First-principles data

Formula & Space group & Theory & Calculated smallest direct gap [eV] \\
\hline
Cu2InGaO4 & P2/m & B3LYP & 2.688 \\